CoNiPt2Se8 (space group P1) by DFT-PBEsol -> calculated VBM–CBM gap 0.0 eV
Fe7InN2 (space group Fm-3m, #225) by BEEF-vdW -> calculated VBM–CBM gap 0.0 eV